Computed values

a-InGaZnO (In:Ga:Zn = 2:1:1) with one O atom replaced by F, O site originally coordinated by two Ga at 1.86 and 1.90 Å and one In at 2.05 Å | DD-PBE0 (remark: a learned potential made the glass; not checked against measurements; one site in one model) | reaction energy ΔE for V_O (charge 0) + ½F2 → filled site (charge +1) with E_F at the conduction band minimum (negative if favourable) -3.95 eV | reaction energy ΔE for V_O (charge +2) + ½F2 → filled site (charge +1) with E_F at the conduction band minimum (negative if favourable) -4.66 eV
substitutional F at the O site in amorphous InGaZnO4, O site originally coordinated by Ga (1.89 Å), Zn (1.95 Å) and In (2.12 Å) | DD-PBE0 (remark: a learned potential made the glass; not checked against measurements; one site in one model) | reaction energy ΔE for V_O (charge 0) + ½F2 → filled site (charge +1) with E_F at the conduction band minimum (negative if favourable) -4.56 eV | reaction energy ΔE for V_O (charge +2) + ½F2 → filled site (charge +1) with E_F at the conduction band minimum (negative if favourable) -5.40 eV